Simulation summary

[DFT (PBEsol)] (001)-oriented Co8Mn surface in I4/mmm, 3.5 Å film: net magnetic moment μ = 2.0 μB/atom
[r2SCAN meta-GGA] Ba3Cu2O14Si4Sr in Cm (remark: doubtful): mh* (harmonic average over directions) = 2.362 m_e